Computed values

| Compound | Space group | Theory | Remark | Mixing energy relative to Zr4W and Zr4Ta in the I4/m structure [meV per atom] |
|---|---|---|---|---|
| Zr8TaW | P-1 | r²SCAN | doubtful: the cell and its end members may not have kept one structure | -8.731 |